With ωB97X-D3(BJ), we obtain for gaseous BF3(SMe2) (name: (dimethyl sulfide)trifluoroboron) a B-F distance (center to ligand) of 1.367 Å, a B-S distance of 2.144 Å, a smallest F-B-F angle of 115 degrees, a largest F-B-F angle of 116 degrees, a smallest F-B-S angle of 102 degrees and a largest F-B-S angle of 103 degrees.